CrTaC2 (space group P4/mmm), (110) surface, 4.3 Å film; HISS (remark: doubtful); electron work function 3.67 eV
Sr2Zn3Al4Si (space group P-4m2), neutral aluminum vacancy (site 1 of 3), 30 atoms per supercell; PBEsol; electronic density of states near the Fermi level (within about 0.4 eV) 0.375 states/eV per atom
ScNi2Cu4 (space group I4/mmm), (101) surface, 7.4 Å film; LDA; electronic density of states near the Fermi level (within about 0.2 eV) 0.688 states/eV per atom
Y3InO (space group P63/mmc), neutral H interstitial, 30-atom cell, from the pure elements; r2SCAN+rVV10 (remark: doubtful: it includes the strain energy of another functional's geometry); formation energy -1.03 eV